DFT results

We ran HSE06 on tetragonal ScMgPd6 [No. 123] and found that its calculated energy gap is 0.00 eV. When rhombohedral Al2Te3 [No. 166] is calculated with HSE06, the calculated energy gap is 0.00 eV. In experiments on Al2Te3 (phase not stated), the band gap is 2.4 eV. When monoclinic BaGeAs2O8 [No. 12] is calculated with LDA, the calculated energy gap is 3.12 eV. When trigonal AlSc2In3N6 [No. 156] is calculated with DSH, the calculated energy gap is 2.88 eV.